Computed values

## bismuth magnesium vanadium oxide (BiMg2VO6) (space group Pnma, orthorhombic), window: 700 1400
r2SCAN+rVV10 results
Raman shift of the strongest line from 700 to 1400 cm⁻¹: 925 cm⁻¹
dS/dΩ of the strongest Raman line within 700–1400 cm⁻¹: 143.5 10⁻⁹ per cm and steradian
differential Raman cross-section per unit volume summed over all non-LO lines between 700 and 1400 cm⁻¹: 245.6 10⁻⁹ per cm and steradian
fraction of the full spectrum's integrated Raman intensity due to the strongest line from 700 to 1400 cm⁻¹: 12 %
highest Γ-point phonon frequency without LO–TO splitting: 977 cm⁻¹